Simulation summary

| compound | symmetry | functional | volume [Å3/atom] |
|---|---|---|---|
| xenon | P6$_{3}$/mmc, no. 194 | HSE06+D3 | 72.2 |